Calculated properties

compound	space group	system	method	result
rhombohedral NaAlS₂	#166	at the lattice parameters of AgAlS₂	HSE06	calculated smallest valence-to-conduction band gap at the same k-point 2.725 eV; hole conductivity effective mass (directional harmonic mean) 0.732 mₑ
monoclinic C₆H₄ClNO	#4	-	HSE06+D3(BJ)	calculated smallest valence-to-conduction band gap at the same k-point 1.952 eV